Within r2SCAN+rVV10, InSe₂ (space group No. 12) is found to have a formation energy of -0.51 eV per atom. Ti₆Lu₂O₁₅ (space group No. 65) was studied in HSE06 hybrid DFT, where its formation energy equals -3.15 eV per atom. Within HSE06, as a correction to r2SCAN+rVV10, the (001) surface of Sc4Cr5MoO24 (space group P1) is found to have an ionisation potential at the HSE06 level of 9.78 eV and a HSE06 electron affinity of the most stable surface of 6.62 eV. When NaSi3BO8 (reedmergnerite, P-1) is measured, the density is 2.78 g/cm³ (measured specific gravity). Within r2SCAN+rVV10, NaSi3BO8 (space group P21) is found to have a density ρ of 2.67 g cm⁻³, an E_hull (compound itself excluded from the hull) of 28 meV per atom and a cohesive energy per atom of 6.31 eV per atom. Zn₄Mg₁₅O₁₉ (space group No. 148) was studied in G0W0 with the Bethe-Salpeter equation (from r2SCAN), where its lowest direct exciton energy (G0W0+BSE) equals 5.83 eV and its computed excitonic binding energy entering the optical bandgap equals 0.47 eV. Within r2SCAN+rVV10, the (0001) surface of K7AsS2 (space group P63/mmc) is found to have an E_vac − E_VBM (semilocal DFT) of 1.85 eV and a semilocal EA of 1.22 eV. Within r2SCAN meta-GGA, Mo₃Lu (space group No. 129) is found to have a magnetic moment of 0.00 Bohr magnetons per atom. Within DFT (PBEsol), AlRu₃Ti₃NaTe (space group No. 119) is found to have a G of 50 GPa and an elastic modulus of 126 GPa. ordered MgSe₁.₅S₀.₅ (space group No. 148) was studied in SCAN, where its V/N equals 21.5 Å^3/atom. Y4Ir3TaO14 (space group R-3m) was studied in r2SCAN meta-GGA, where its computed smallest valence-to-conduction band separation at the same k-point equals 0.06 eV. Within r2SCAN meta-GGA, InSr₄O₅ (space group No. 79) is found to have a formation energy of -2.58 eV per atom. Within r2SCAN meta-GGA, TiRa₄O₆ (space group No. 139) is found to have a G of 40 GPa and an elastic modulus of 104 GPa. MnTa35N18 (space group Cm) was studied in r2SCAN meta-GGA, where its V/N equals 13.2 Å^3/atom. Al₃Co₃Si (space group No. 166) was studied in r2SCAN meta-GGA, where its formation energy equals -0.40 eV per atom. Within r2SCAN meta-GGA, the (010) surface of KAgZnSiO4 (space group Pc) is found to have a γ_surf of 0.64 J m⁻². Cu3PS4 (space group Pmn21) (gap: HSE06, wavelength: 589, thickness: 500) was studied in an independent-particle absorption spectrum (r2SCAN, shifted to HSE06's gap), where its computed absorption onset relative to the band gap equals 0.17 eV, its refractive index n (λ = 589 nm) equals 3.06 and its birefringence at 589 nm equals 0.037. Ta36AuSi17C18 (space group P-6m2) was studied in r2SCAN meta-GGA, where its V/N equals 13.8 Å^3/atom. TaKTe₂ (space group No. 194) was studied in r2SCAN+rVV10, where its G equals 34 GPa and its elastic modulus equals 83 GPa. Within HSE06 hybrid DFT, AuZn₄LiSi₄F₃₀ (space group No. 2) is found to have a computed SOC-corrected band gap of 3.69 eV. NaNi30Zn20InGe4 (space group C2/m) was studied in r2SCAN meta-GGA, where its magnetic moment equals 0.00 Bohr magnetons per atom. NaBrF₄ (space group No. 82) was studied in a learned potential, on a structure that the potential relaxed and DFT didn't, where its V_MLIP (MLIP-relaxed geometry, not DFT-relaxed) equals 17.16 Å^3/atom, its energy of formation ΔEf from a machine-learned interatomic potential at the geometry optimized with that potential rather than DFT equals -1.523 eV per atom and its MLIP energy above competing phases (MLIP-relaxed structure, no DFT relaxation) equals 65 meV per atom. IrZn₂AgO₄ (space group No. 164) was studied in HSE06 hybrid DFT, where its computed smallest valence-to-conduction band separation at the same k-point equals 1.24 eV and its computed SOC-corrected band gap equals 1.10 eV. Within r2SCAN+rVV10, Hf₃Te₂ (space group No. 139) is found to have a layer exfoliation energy of 28.4 meV/Å² and an E_exf (no vdW term) of 7.4 meV/Å². Within r2SCAN meta-GGA, TlAuS2 (space group Pmna) is found to have a magnetic moment of 0.00 Bohr magnetons per atom.